HSE run on InAl7N8 (Cm), interstitial Ar, an ordered alloy finished: distance from the Ar atom to its nearest neighbour, N (charge +2) = 1.77 Å, distance from the Ar atom to its nearest neighbour, N (charge +1) = 2.07 Å, distance from the Ar atom to its nearest neighbour, Al (charge 0) = 2.12 Å